Simulation summary

ZrNi4P2 in P42/mnm, tetragonal was studied in r²SCAN, where its shear modulus equals 90 GPa and its Young's modulus equals 236 GPa.
thallium iridate in P3121, trigonal was studied in r²SCAN, where its shear modulus equals 76 GPa and its Young's modulus equals 197 GPa.
Within r²SCAN, Ca4YSb3 in P-31m, trigonal is found to have a shear modulus of 26 GPa and a Young's modulus of 66 GPa.
Within r2SCAN+rVV10, ZnGa2TeSe3 in P1, triclinic is found to have a shear modulus of 26 GPa and a Young's modulus of 66 GPa.
ordered HfTe0.5Se1.5 in P-3m1, trigonal was studied in r2SCAN+rVV10, where its shear modulus equals 23 GPa and its Young's modulus equals 55 GPa.
Within r2SCAN+rVV10, ScGaHfSe4 in P21/m, monoclinic is found to have a shear modulus of 22 GPa and a Young's modulus of 54 GPa.
Within r2SCAN+rVV10, CsNi12Ge4Te8 in P-6m2, hexagonal is found to have a shear modulus of 11 GPa and a Young's modulus of 29 GPa.
CoGa5(BO3)6 in P321 was studied in r²SCAN, where its shear modulus equals 123 GPa and its Young's modulus equals 311 GPa.
Cd14SiTe16 in I-42m, tetragonal was studied in r2SCAN+rVV10, where its shear modulus equals 13 GPa and its Young's modulus equals 35 GPa.
Within r²SCAN, Cs2TiI6 in Fm-3m is found to have a shear modulus of 5 GPa and a Young's modulus of 14 GPa.
Within r2SCAN+U, Ca2Cu6Pt7AuO24 in P-1, triclinic is found to have a shear modulus of 79 GPa.
Within r²SCAN, YBi3O6 in R3, rhombohedral is found to have a shear modulus of 35 GPa and a Young's modulus of 89 GPa.